Computed values

the gas-phase silylation Al(CH3)3 + Si2Cl6 → Al(SiCl3)(CH3)2 + SiCl3CH3
functional: ωB97X-D3(BJ)
length of the newly formed Al–Si bond in the first product: 2.44 Å
Mayer bond order of the new Al-Si bond in the first product: 0.79
first product's Hirshfeld charge on aluminum: 0.52 e
Si-C bond length in the second product (bond formed by the reaction): 1.84 Å
Si–C Mayer bond order in the second product (new bond): 1.18
partial atomic charge of silicon in the second product (Hirshfeld method): 0.36 e